{"formula": "AuRhTe4", "sg": "C2/m", "xc": "r2SCAN+rVV10", "free-carrier plasma frequency [eV]": 3.88, "root-mean-square Fermi velocity [×10⁵ m/s]": 6.69, "figure of merit ρ_0λ [×10⁻¹⁶ Ω m²]": 23.9, "lowest plasma frequency ω_p [eV]": 2.20, "largest principal plasma frequency [eV]": 4.62, "ρλ along the most favorable axis [×10⁻¹⁶ Ω m²]": 17.3}